Simulation summary

PBE0-D3(BJ) run on gaseous Zr(OMe)4(C2H4) finished: d_min(Zr-O), central atom to ligand = 1.922 Å, longest Zr-O bond length, centre to ligand = 1.932 Å, d_min(Zr-C), central atom to ligand = 3.539 Å, longest Zr-C bond length, centre to ligand = 3.547 Å, IAO charge on the central Zr = 1.61 e, Bader charge of the central Zr atom = 2.65 e
ωB97X-D3(BJ) run on gaseous Zr(OMe)4(NH3)⁺, doublet, cation of: amminetetramethoxozirconium finished: shortest centre–ligand Zr–O bond distance = 1.904 Å, longest Zr–O distance from the central atom to a ligand = 2.302 Å, d(Zr–N) = 2.349 Å, smallest angle subtended at zirconium by its nitrogen and oxygen neighbours = 92 degrees, largest N–Zr–O bond angle = 176 degrees, smallest ∠(O–Zr–O) = 84 degrees